DFT results

crystal, system, functional, remark, result
amorphous In-Ga oxide (In:Ga = 2:1), "O atom (bonded to 2 In and 1 Ga; 3.75 Å from the defect) at interstitial H (charge +1; as a hydroxyl; nearest metals Ga at 2.4 Å, In at 2.6 Å, Ga at 2.7 Å, In at 2.7 Å and Ga at 2.8 Å)", r²SCAN, "not checked against measurements; a learned potential made the glass; without the cell's charged background, about 0.2 eV higher per unit of positive charge; with the core hole its sign may differ", "initial-state O 1s core-level binding energy shift relative to the O average in the defect-free film -0.18 eV; O 1s BE shift (initial state only, same atom, defective minus pristine) 0.20 eV"
non-crystalline Ga-Zn oxide of metal composition Ga:Zn = 1:1, "O atom (bonded to 2 Ga and 1 Zn; 2.75 Å from the defect) at an O vacancy holding two H (charge 0; as two H on metals; the missing O was bonded to 2 Ga and 1 Zn; nearest metals Ga at 1.8 Å, Ga at 2.1 Å, Zn at 2.1 Å, Ga at 3.5 Å and Zn at 3.7 Å)", r²SCAN, not checked against measurements; a learned potential made the glass; with the core hole its sign may differ, "initial-state O 1s core-level binding energy shift relative to the O average in the defect-free film 0.06 eV; O 1s BE shift (initial state only, same atom, defective minus pristine) 0.10 eV"
non-crystalline In-Ga oxide of metal composition In:Ga = 1:1, "O atom (bonded to 3 Ga; 3.40 Å from the defect) at an O vacancy holding two H (charge +2; as one H on metal and a hydroxyl; the missing O was bonded to 3 Ga; nearest metals Ga at 1.9 Å, Ga at 2.0 Å, Ga at 2.4 Å, In at 3.3 Å and Ga at 3.3 Å)", r²SCAN, "not checked against measurements; a learned potential made the glass; without the cell's charged background, about 0.2 eV higher per unit of positive charge; with the core hole its sign may differ", "initial-state O 1s core-level binding energy shift relative to the O average in the defect-free film 0.27 eV; O 1s BE shift (initial state only, same atom, defective minus pristine) 0.07 eV"
non-crystalline Ga-Zn oxide of metal composition Ga:Zn = 2:1, "O atom (bonded to 3 Ga; 3.74 Å from the defect) at an O vacancy (charge 0; the missing O was bonded to 2 Ga and 1 Zn; nearest metals Ga at 1.6 Å, Zn at 1.8 Å, Ga at 2.3 Å, Ga at 2.5 Å and Zn at 3.4 Å)", r²SCAN, not checked against measurements; a learned potential made the glass; with the core hole its sign may differ, "initial-state O 1s core-level binding energy shift relative to the O average in the defect-free film 0.22 eV; O 1s BE shift (initial state only, same atom, defective minus pristine) 0.31 eV"
amorphous In-Zn oxide (In:Zn = 1:3), "O atom (bonded to 4 Zn; 2.88 Å from the defect) at interstitial H (charge +1; as a hydroxyl; nearest metals Zn at 2.4 Å, Zn at 2.4 Å, Zn at 2.6 Å, In at 2.6 Å and In at 2.9 Å)", r²SCAN, "not checked against measurements; a learned potential made the glass; without the cell's charged background, about 0.2 eV higher per unit of positive charge; with the core hole its sign may differ", "initial-state O 1s core-level binding energy shift relative to the O average in the defect-free film -0.03 eV; O 1s BE shift (initial state only, same atom, defective minus pristine) 0.14 eV"
non-crystalline In-Zn oxide of metal composition In:Zn = 1:2, "O atom (bonded to 2 In and 2 Zn; 2.68 Å from the defect) at an O vacancy holding one H (charge +1; as H on metal; the missing O was bonded to 2 In and 2 Zn; nearest metals Zn at 1.9 Å, In at 2.3 Å, Zn at 2.6 Å, In at 2.7 Å and Zn at 3.1 Å)", r²SCAN, "not checked against measurements; a learned potential made the glass; without the cell's charged background, about 0.2 eV higher per unit of positive charge; with the core hole its sign may differ", "initial-state O 1s core-level binding energy shift relative to the O average in the defect-free film 0.62 eV; O 1s BE shift (initial state only, same atom, defective minus pristine) 0.30 eV"
non-crystalline In-Zn oxide of metal composition In:Zn = 2:1, "O atom (bonded to 3 In and 1 Zn; 2.26 Å from the defect) at interstitial H (charge -1; as a hydroxyl; nearest metals Zn at 2.4 Å, Zn at 2.5 Å, Zn at 2.5 Å, Zn at 2.6 Å and In at 3.0 Å)", r²SCAN, "not checked against measurements; a learned potential made the glass; it may ionize in a larger cell; metals trap two of the electrons, and in HSE06 such forms are almost never as stable as charge +1; without the cell's charged background, about 0.2 eV higher per unit of positive charge; with the core hole its sign may differ", "initial-state O 1s core-level binding energy shift relative to the O average in the defect-free film 0.01 eV; O 1s BE shift (initial state only, same atom, defective minus pristine) -0.05 eV"
amorphous InGaZnO_x (In/Ga/Zn molar ratio 4/1/1), "O atom (bonded to 2 In, 1 Ga and 1 Zn; 3.44 Å from the defect) at an O vacancy with one H 3.2 Å away (charge -1; as H on metal; the missing O was bonded to 2 In, 1 Ga and 1 Zn; the metals nearest to the vacant site are Ga at 1.5 Å, In at 1.9 Å, In at 2.1 Å, Ga at 3.7 Å and In at 3.8 Å)", r²SCAN, "not checked against measurements; a learned potential made the glass; it may ionize in a larger cell; metals trap two of the electrons, and in HSE06 such forms are almost never as stable as charge +1; includes a lasting rearrangement of the glass; without the cell's charged background, about 0.2 eV higher per unit of positive charge; with the core hole its sign may differ", "initial-state O 1s core-level binding energy shift relative to the O average in the defect-free film 0.18 eV; O 1s BE shift (initial state only, same atom, defective minus pristine) 0.00 eV"
amorphous InGaZnO_x (In/Ga/Zn molar ratio 1/1/4), "O atom (bonded to 1 Ga and 3 Zn; 2.79 Å from the defect) at an O vacancy (charge +2; the missing O was bonded to 1 Ga and 3 Zn; nearest metals Ga at 1.8 Å, Zn at 2.0 Å, Zn at 2.3 Å, Zn at 2.5 Å and Ga at 2.9 Å)", r²SCAN, "not checked against measurements; a learned potential made the glass; without the cell's charged background, about 0.2 eV higher per unit of positive charge; with the core hole its sign may differ", "initial-state O 1s core-level binding energy shift relative to the O average in the defect-free film 0.58 eV; O 1s BE shift (initial state only, same atom, defective minus pristine) 0.44 eV"
amorphous InGaZnO_x (In/Ga/Zn molar ratio 2/3/1), "O atom (bonded to 2 In and 1 Ga; 3.91 Å from the defect) at interstitial H (charge +1; as a hydroxyl; nearest metals Ga at 2.4 Å, Ga at 2.7 Å, Ga at 2.7 Å, Ga at 3.4 Å and In at 3.5 Å)", r²SCAN, "not checked against measurements; a learned potential made the glass; without the cell's charged background, about 0.2 eV higher per unit of positive charge; with the core hole its sign may differ", "initial-state O 1s core-level binding energy shift relative to the O average in the defect-free film -0.17 eV; O 1s BE shift (initial state only, same atom, defective minus pristine) 0.29 eV"
amorphous InGaZnO_x (In/Ga/Zn molar ratio 3/1/1), "O atom (bonded to 4 In; 2.63 Å from the defect) at an O vacancy with one H 2.2 Å away (charge -1; as H on metal; the missing O was bonded to 4 In; the metals nearest to the vacant site are In at 1.8 Å, In at 2.0 Å, In at 2.4 Å, In at 2.6 Å and In at 3.7 Å)", r²SCAN, "not checked against measurements; a learned potential made the glass; it may ionize in a larger cell; metals trap two of the electrons, and in HSE06 such forms are almost never as stable as charge +1; without the cell's charged background, about 0.2 eV higher per unit of positive charge; with the core hole its sign may differ", "initial-state O 1s core-level binding energy shift relative to the O average in the defect-free film -0.28 eV; O 1s BE shift (initial state only, same atom, defective minus pristine) -0.16 eV"
amorphous InGaZnO_x (In/Ga/Zn molar ratio 1/4/1), "O atom (neighbours Ga at 1.82 Å (which has 4 O), In at 2.17 Å (6 O), Ga at 2.24 Å (5 O); 3.92 Å from the defect) at an O vacancy (charge +2; the missing O was bonded to 2 Ga and 1 Zn; nearest metals Ga at 2.2 Å, Zn at 2.5 Å, Ga at 2.9 Å, Ga at 3.0 Å and Ga at 3.2 Å)", r²SCAN, "not checked against measurements; a learned potential made the glass; includes a lasting rearrangement of the glass; without the cell's charged background, about 0.2 eV higher per unit of positive charge; with the core hole its sign may differ", "initial-state O 1s core-level binding energy shift relative to the O average in the defect-free film -0.38 eV; O 1s BE shift (initial state only, same atom, defective minus pristine) -0.99 eV"
amorphous InGaZnO_x (In/Ga/Zn molar ratio 1/3/6), "O atom (bonded to 1 Ga and 3 Zn; 3.04 Å from the defect) at an O vacancy with one H 2.5 Å away (charge -1; as H on metal; the missing O was bonded to 1 Ga and 2 Zn; the metals nearest to the vacant site are Zn at 1.3 Å, Ga at 1.7 Å, Ga at 2.8 Å, Zn at 2.9 Å and Zn at 3.4 Å)", r²SCAN, "not checked against measurements; a learned potential made the glass; metals trap two of the electrons, and in HSE06 such forms are almost never as stable as charge +1; without the cell's charged background, about 0.2 eV higher per unit of positive charge; with the core hole its sign may differ", "initial-state O 1s core-level binding energy shift relative to the O average in the defect-free film 0.05 eV; O 1s BE shift (initial state only, same atom, defective minus pristine) 0.02 eV"
non-crystalline Ga-Zn oxide of metal composition Ga:Zn = 1:5, "O atom (bonded to 4 Zn; 3.78 Å from the defect) at interstitial H (charge +1; as a hydroxyl; nearest metals Zn at 2.3 Å, Zn at 2.4 Å, Zn at 2.4 Å, Ga at 2.6 Å and Zn at 3.1 Å)", r²SCAN, "not checked against measurements; a learned potential made the glass; includes a lasting rearrangement of the glass; without the cell's charged background, about 0.2 eV higher per unit of positive charge; with the core hole its sign may differ", "initial-state O 1s core-level binding energy shift relative to the O average in the defect-free film -0.25 eV; O 1s BE shift (initial state only, same atom, defective minus pristine) 0.43 eV"
non-crystalline In-Zn oxide of metal composition In:Zn = 5:1, "O atom (bonded to 2 In and 2 Zn; 3.19 Å from the defect) at an O vacancy (charge 0; the missing O was bonded to 2 In and 1 Zn; nearest metals Zn at 1.7 Å, In at 2.1 Å, In at 2.5 Å, Zn at 2.7 Å and In at 3.0 Å)", r²SCAN, not checked against measurements; a learned potential made the glass; it may ionize in a larger cell; with the core hole its sign may differ, "initial-state O 1s core-level binding energy shift relative to the O average in the defect-free film 0.11 eV; O 1s BE shift (initial state only, same atom, defective minus pristine) 0.37 eV"
amorphous In-Ga-Zn oxide (In:Ga:Zn = 2:1:2), "O atom (neighbours Ga at 1.86 Å (which has 5 O), Zn at 2.01 Å (4 O), In at 2.08 Å (5 O)), defect-free, quenched sample 5", r²SCAN, not checked against measurements; a learned potential made the glass, initial-state O 1s core-level binding energy shift relative to the O average in the defect-free film -0.25 eV
non-crystalline In-Zn oxide of metal composition In:Zn = 1:1, "O atom (bonded to 1 In and 3 Zn; 2.93 Å from the defect) at an O vacancy holding one H (charge +1; as H on metal; the missing O was bonded to 1 In and 2 Zn; nearest metals Zn at 1.7 Å, Zn at 1.9 Å, In at 2.2 Å, Zn at 3.3 Å and Zn at 3.5 Å)", r²SCAN, "not checked against measurements; a learned potential made the glass; without the cell's charged background, about 0.2 eV higher per unit of positive charge; with the core hole its sign may differ", "initial-state O 1s core-level binding energy shift relative to the O average in the defect-free film 0.17 eV; O 1s BE shift (initial state only, same atom, defective minus pristine) 0.26 eV"
amorphous InGaZnO_x (In/Ga/Zn molar ratio 1/2/1), "O atom (bonded to 1 In and 2 Ga; to 3 Ga without the defect; 3.01 Å from the defect) at an O vacancy holding one H (charge +1; as H on metal; the missing O was bonded to 1 In and 2 Ga; nearest metals Ga at 1.8 Å, Ga at 2.2 Å, In at 3.3 Å, In at 3.4 Å and Ga at 3.5 Å)", r²SCAN, "not checked against measurements; a learned potential made the glass; without the cell's charged background, about 0.2 eV higher per unit of positive charge; with the core hole its sign may differ", "initial-state O 1s core-level binding energy shift relative to the O average in the defect-free film -0.14 eV; O 1s BE shift (initial state only, same atom, defective minus pristine) -0.20 eV"
non-crystalline Ga-Zn oxide of metal composition Ga:Zn = 5:1, "O atom (bonded to 3 Ga; 2.90 Å from the defect) at interstitial H (charge -1; as H on metal; nearest metals Ga at 1.6 Å, Ga at 2.3 Å, Ga at 2.8 Å, Ga at 2.9 Å and Zn at 3.0 Å)", r²SCAN, "not checked against measurements; a learned potential made the glass; usually not the lowest form at this charge; without the cell's charged background, about 0.2 eV higher per unit of positive charge; with the core hole its sign may differ", "initial-state O 1s core-level binding energy shift relative to the O average in the defect-free film 0.41 eV; O 1s BE shift (initial state only, same atom, defective minus pristine) -0.12 eV"
amorphous InGaZnO_x (In/Ga/Zn molar ratio 1/3/2), "O atom (bonded to 1 Ga and 2 Zn; to 1 Ga and 3 Zn without the defect; 2.63 Å from the defect) at an O vacancy holding two H (charge +2; as one H on metal and a hydroxyl; the missing O was bonded to 1 Ga and 3 Zn; nearest metals Zn at 1.8 Å, Zn at 1.9 Å, Ga at 2.2 Å, Zn at 2.9 Å and Ga at 3.3 Å)", r²SCAN, "not checked against measurements; a learned potential made the glass; without the cell's charged background, about 0.2 eV higher per unit of positive charge; with the core hole its sign may differ", "initial-state O 1s core-level binding energy shift relative to the O average in the defect-free film 0.42 eV; O 1s BE shift (initial state only, same atom, defective minus pristine) 0.17 eV"
non-crystalline In-Ga oxide of metal composition In:Ga = 1:5, "O atom (bonded to 1 In and 2 Ga; 1.75 Å from the defect) at an O vacancy (charge +2; the missing O was bonded to 3 Ga; nearest metals Ga at 1.6 Å, Ga at 2.4 Å, Ga at 3.1 Å, In at 3.3 Å and Ga at 3.6 Å)", r²SCAN, "not checked against measurements; a learned potential made the glass; includes a lasting rearrangement of the glass; without the cell's charged background, about 0.2 eV higher per unit of positive charge; with the core hole its sign may differ", "initial-state O 1s core-level binding energy shift relative to the O average in the defect-free film 0.17 eV; O 1s BE shift (initial state only, same atom, defective minus pristine) 0.50 eV"
amorphous InGaZnO_x (In/Ga/Zn molar ratio 2/1/3), "O atom (bonded to 3 In and 1 Zn; 1.77 Å from the defect) at interstitial H (charge +1; as a hydroxyl; nearest metals Zn at 2.5 Å, Zn at 2.5 Å, Zn at 2.6 Å, In at 2.7 Å and In at 3.2 Å)", r²SCAN, "not checked against measurements; a learned potential made the glass; includes a lasting rearrangement of the glass; without the cell's charged background, about 0.2 eV higher per unit of positive charge; with the core hole its sign may differ", "initial-state O 1s core-level binding energy shift relative to the O average in the defect-free film -0.07 eV; O 1s BE shift (initial state only, same atom, defective minus pristine) 0.09 eV"
amorphous InGaZnO_x (In/Ga/Zn molar ratio 5/1/3), "O atom (bonded to 1 Ga and 3 Zn; 3.14 Å from the defect) at an O vacancy (charge +2; the missing O was bonded to 1 In, 1 Ga and 1 Zn; nearest metals Ga at 1.8 Å, Zn at 2.1 Å, In at 2.4 Å, Zn at 3.3 Å and In at 3.4 Å)", r²SCAN, "not checked against measurements; a learned potential made the glass; without the cell's charged background, about 0.2 eV higher per unit of positive charge; with the core hole its sign may differ", "initial-state O 1s core-level binding energy shift relative to the O average in the defect-free film 0.16 eV; O 1s BE shift (initial state only, same atom, defective minus pristine) -0.18 eV"
amorphous InGaZnO_x (In/Ga/Zn molar ratio 5/1/6), "O atom (bonded to 1 In and 3 Zn; 3.56 Å from the defect) (the lower in shift of 2 such) at interstitial H (charge -1; as a hydroxyl; nearest metals Zn at 2.3 Å, Zn at 2.6 Å, In at 2.7 Å, In at 2.9 Å and In at 2.9 Å)", r²SCAN, "not checked against measurements; a learned potential made the glass; it may ionize in a larger cell; metals trap two of the electrons, and in HSE06 such forms are almost never as stable as charge +1; includes a lasting rearrangement of the glass; without the cell's charged background, about 0.2 eV higher per unit of positive charge; with the core hole its sign may differ", "initial-state O 1s core-level binding energy shift relative to the O average in the defect-free film -0.16 eV; O 1s BE shift (initial state only, same atom, defective minus pristine) -0.08 eV"